DFT results

Formula & Symmetry & System & Functional & Result \\
\hline
bismuth oxysulfide & P$\bar{3}$m1 & - & r2SCAN & ε$_{inf}$ 9.50; phonon contribution to the static permittivity 97.1; refractive index 3.08; Δn 0.017; R (below E$_g$) 0.260; electronic part of the polarisability (α$_{el}$) 16.3 Å³ per formula unit \\
BiAlSe$_3$ & Ama2 & - & r2SCAN and r2SCAN+rVV10 & refractive index n$_a$ (E ∥ a) 2.944; index of refraction for b-polarized light 2.447; index of refraction for c-polarized light 2.831 \\
Bi$_3$InO$_6$ & R$\bar{3}$ & - & r2SCAN & vibrational free energy at 50 K 46 meV per atom; vibrational free energy at 100 K 42 meV per atom; vibrational free energy at 200 K 26 meV per atom; vibrational free energy at 298 K 1 meV per atom; vibrational free energy at 600 K -117 meV per atom; vibrational free energy at 1000 K -330 meV per atom \\
SrGaSbO & P6$_3$mc & for T = 300 K & r2SCAN & phonon frequency at which cumulative κ$_{lat}$ reaches 50% of the total 54 cm-1; phonon frequency at which cumulative κ$_{lat}$ reaches 90% of the total 107 cm-1 \\